Compound & Space group & System & Theory & Remark & Surface energy [J/m²] \\
\hline
Rb₃₁SrLaTi₇O₃₂(0 1 1) & P1 & - & DFT (r2SCAN) & - & 0.38 \\
TaNb₈C₃P₅SBr(0001) & R3m & - & r²SCAN+D4 & - & 0.17 \\
Pd₅CuAu₃In(4 0 3̄) & C2/m & - & DFT (r2SCAN) & - & 1.19 \\
PdV2O6 & P-1 & (01-1) surface & r²SCAN+U+rVV10 & perhaps lowered by a distortion & 0.47 \\